RPBE on rescaled rev-vdW-DF2 geometries predicts that hydrogen interstitial in the subsurface region of W(100) (1.2 H/nm², most stable site at a depth of 2.15–4.3 Å) (remark: the same calculation in rev-vdW-DF2 missed its lab check on pure metals) has a ΔE vs. H(ads) of 1.75 eV.